Calculations on H₃PO₄-mediated Mo–O bond scission in the MoO₃ model cluster MoO₂(OH)-OMoO₂OH in water (plus 2 explicit H2O, etchant conc. 1 M, route beginning with attachment of the incoming group to the metal) with r2SCAN-D4/SMD//B3LYP-D4 (remark: this method missed its lab check; includes the metal's uptake of water; the metal may hold too few waters; forms with a further bridge, which can be much lower, were left out) yield a Gibbs energy of the product complex relative to the separated reactants (25 °C) of -5.9 kJ/mol.
With ωB97M-V//r2SCAN+rVV10, we obtain for BCl3 adsorbed on α-cristobalite SiO2(101) with 4.9 OCH3 per nm² (coverage 0.61 per nm², reacted: split into BCl2 (on O) and CH3Cl (with CH3 from the surface, unbound), 1 B-Cl bond opened) (remark: not checked against measurements; other products may be lower) a reactive adsorption energy from the gas (negative if exothermic) of -1.32 eV.
With DD-RSH-CAM, we obtain for Cl on Sb's site in GaAlSb2 (space group P-4m2) (an ordered alloy) a highest stable charge of 2 e.
With DFT-r2SCAN, we obtain for an O atom (bonded to 1 In and 2 Ga; 2.63 Å from the defect) at an O vacancy holding one H (charge -1; as H on metal; the missing O was bonded to 1 In, 1 Ga and 1 Zn; nearest metals Ga at 1.5 Å, In at 1.8 Å, Zn at 2.3 Å, In at 3.4 Å and Ga at 3.6 Å) in amorphous In-Ga-Zn-O (In:Ga:Zn = 1:4:1) (remark: not checked against measurements; a learned potential made the glass; metals trap two of the electrons, and in HSE06 such forms are almost never as stable as charge +1; without the cell's charged background, about 0.2 eV higher per unit of positive charge; with the core hole its sign may differ) an initial-state O 1s binding-energy shift (relative to its element's mean in the defect-free film) of -0.46 eV and an initial-state O 1s binding-energy shift (relative to the same atom without the defect) of -0.22 eV.
With HSE06 on r2SCAN geometries, we obtain for a Ga atom (neighbours O at 1.82, 1.85 and 1.87 Å; H at 1.57 Å; nearest metal In at 3.24 Å; 1.57 Å from the defect) at interstitial H (charge -1; as H on metal; nearest metals Ga at 1.6 Å, In at 2.4 Å, In at 3.1 Å, In at 3.3 Å and Ga at 3.6 Å) in amorphous indium gallium oxide with an atomic In:Ga ratio of 3:1 (remark: such values missed their lab check; a learned potential made the glass; usually not the lowest form at this charge; includes a lasting rearrangement of the glass) a quadrupole coupling C_Q of ⁷¹Ga of -16.9 MHz and a field-gradient asymmetry η of 0.69.
With DFT-r2SCAN, we obtain for an O atom (bonded to 2 In and 1 Ga; 3.30 Å from the defect) at interstitial H (charge -1; as H on metal; nearest metals Ga at 1.6 Å, Ga at 2.9 Å, In at 3.0 Å, Zn at 3.5 Å and Ga at 3.5 Å) in amorphous In-Ga-Zn-O (In:Ga:Zn = 3:2:1) (remark: not checked against measurements; a learned potential made the glass; usually not the lowest form at this charge; without the cell's charged background, about 0.2 eV higher per unit of positive charge; with the core hole its sign may differ) an initial-state O 1s binding-energy shift (relative to its element's mean in the defect-free film) of 0.14 eV and an initial-state O 1s binding-energy shift (relative to the same atom without the defect) of -0.06 eV.
Calculations on O interstitial in amorphous In-Zn-O (In:Zn = 5:1) (site-averaged value) with HSE06 (relaxed in HSE06) + transition-state theory with r2SCAN prefactors (remark: a learned potential made the glass; not checked against measurements; it may sooner change its charge at most sites; a lower hop is often missed) yield a log10 of the lowest-barrier hop's rate per second (charge 0, the O-O bond passes to another pair of O, at 100 °C) of -7.0, a log10 of the lowest-barrier hop's rate per second (charge 0, the O-O bond passes to another pair of O, at 250 °C) of -1.2 and a log10 of the lowest-barrier hop's rate per second (charge 0, the O-O bond passes to another pair of O, at 400 °C) of 2.0.
With r2SCAN with a full core hole, we obtain for an O atom (neighbours Ga at 1.82 Å (which has 5 O), Ga at 1.89 Å (5 O), Ga at 2.04 Å (5 O)) in amorphous In-Ga oxide (In:Ga = 1:2) (defect-free, quenched sample 3, 1 eV broadening, energy scale calibrated to ZnO's measured peak) (remark: such values missed their lab check; a learned potential made the glass) an onset of the O K-edge absorption (where the cross-section reaches 0.25 Mb) of 532.77 eV, a centroid of the O K-edge absorption (over 528 to 548 eV) of 538.98 eV, a peak energy of the O K-edge absorption (1st of 2 peaks) of 534.8 eV and a peak energy of the O K-edge absorption (2nd of 2 peaks) of 538.1 eV.
With PBEsol on HSE06 geometries, we obtain for the (Coᵢ + In_Si) complex in diamond cubic Si (space group Fd-3m) (charge 0, spin 1, about C3v symmetry, nucleus: Si with 4 Si at 2.35 to 2.36 Å, 4.51 Å from the atom with the most spin, mean of 3 alike) (remark: the isotropic part lacks core polarization) an isotropic ²⁹Si hyperfine coupling a of -1.46 MHz and an axial ²⁹Si hyperfine coupling b (A∥ = a + 2b) of -0.53 MHz.
With DFT-HSE06, we obtain for O interstitial near the amorphous Al₂O₃/amorphous InGaZn₄O₇ interface (distance to interface 2 = 6.4 Å, in a-InGaZn₄O₇, CN(In) = 3 at q = 0, CN(In) = 3 at q = -2) (remark: one site in one model; its depth differs with its charge) a net spin moment (charge state -1) of 1 μB, a length of the O atom's shortest bond, to In (charge state -1) of 2.070 Å, an intrinsic atomic orbital (IAO) charge of the O atom (charge state -1) of -0.84 e and a largest Hirshfeld spin of one atom, on O (charge state -1) of 0.48 μB.
Calculations on a Zn atom (bonded to 4 O; 3.28 Å from the defect) at an O vacancy holding two H (charge +2; as one H on metal and a hydroxyl; the missing O was bonded to 2 In and 1 Zn; nearest metals In at 1.8 Å, Zn at 2.5 Å, Zn at 2.7 Å, In at 2.8 Å and Zn at 3.2 Å) in amorphous In-Ga-Zn-O (In:Ga:Zn = 2:1:2) with LAK on r2SCAN geometries (remark: such values missed their lab check; a learned potential made the glass; the structure isn't a minimum in HSE06; includes a lasting rearrangement of the glass; the sign means little, as η is near 1) yield a quadrupole coupling C_Q of ⁶⁷Zn of 11.0 MHz.
Calculations on a short-circuited Pt(111)/Hf₀.₅Zr₀.₅O₂(111)/Pt(111) capacitor with the film in the ferroelectric Pca2_1 phase (6 cation planes thick, ordered alloy, fcc Pt strained to fit the film, abrupt single-domain model, polarization counted from cubic fluorite, with 1/2 O removed and 1/2 N added for each outermost cation at its top interface, polarized away from the top interface) with TASK on r2SCAN+rVV10 geometries (remark: not checked against measurements; an electrode reconstructed in the reference capacitor) yield a shift of the top interface's electron barrier from the stoichiometric interface's of -0.43 eV.
Calculations on an O atom (bonded to 2 In and 1 Ga; 3.79 Å from the defect) at interstitial H (charge -1; as H on metal; nearest metals Zn at 1.8 Å, In at 1.8 Å, Zn at 3.2 Å, Ga at 3.4 Å and Ga at 3.7 Å) in amorphous In-Ga-Zn-O (In:Ga:Zn = 4:1:1) with DFT-r2SCAN (remark: such values missed their lab check; a learned potential made the glass; usually not the lowest form at this charge; includes a lasting rearrangement of the glass) yield a quadrupole coupling C_Q of ¹⁷O of 4.23 MHz and a field-gradient asymmetry η of 0.23.
With harmonic transition-state theory on optB88-vdW//rev-vdW-DF2, we obtain for the elementary step AlI₄* → AlI₃* + I* on the Al/Cu-terminated η2-CuAl(001) surface, with cell axes ordered b < c < a (remark: the same calculation in rev-vdW-DF2 missed its lab check on barriers) a log10 of the forward rate constant in s⁻¹ (200 °C) of 11.8, a log10 of the forward rate constant in s⁻¹ (300 °C) of 11.9, a log10 of the forward rate constant in s⁻¹ (400 °C) of 11.9 and a log10 of the backward rate constant in s⁻¹ (300 °C, per site at unit coverages) of 11.1.
With r2SCAN ΔSCF on r2SCAN+rVV10 geometries, we obtain for a C atom (bonded to 3 H and Pt, and to Mo of the surface; one of 2 alike) of intact adsorbed Pt(MeCp)Me3 on clean Mo(110) surface (at a coverage of 0.89/nm²) (remark: its lab check passed, but had no case like this; partly dissociated, with a bond stretched by over 18%) a core-level C 1s binding energy (from the Fermi level, calibrated to one measured line) of 284.01 eV.
Calculations on a C atom (bonded to H and 2 C, and to Al of the surface) of adsorbed MgCp2 (with a ligand detached from its metal) on a-Al₂O₃ (7.2 OH/nm²) (at a coverage of 0.90/nm²) with r2SCAN+rVV10 (remark: one small patch, and a learned potential made the glass; the surface is metastable, as it has a lower form; partly dissociated, with a bond stretched by over 18%; a bond of the surface opens) yield a bond length C-H of 1.09 Å, a shortest bond length C-C of 1.45 Å, a longest bond length C-C of 1.46 Å, a bond length C-Al (to the surface) of 2.08 Å and a height above the adsorbate-free surface's top heavy atom of 0.3 Å.